formula & symmetry & method & real part ε_1 of the complex permittivity for 633 nm light & imaginary part of the dielectric function at 633 nm \\
\hline
Sc₂MgAg & P4/mmm, #123 & r²SCAN & -3.1 & 13 \\
Ta₄Nb₂W₅ & P1̄, #2 & r²SCAN & -2.8 & 22 \\
MnCuAuZn & F4̄3m, #216 & r²SCAN & -11 & 7.4 \\
Sc₆SbS₄ & Cmcm, #63 & r²SCAN & -6.8 & 8.0 \\
Ca₆PtAu & Amm2, #38 & r²SCAN & -8.5 & 8.1 \\
La₆CuAl & I4/mmm, #139 & r²SCAN & -8.7 & 22 \\
LaIn₃ & Pm3̄m, #221 & r²SCAN & -20 & 24 \\
Ra₂CaReO₆ & Fm3̄m, #225 & r²SCAN & 4.3 & 0.02 \\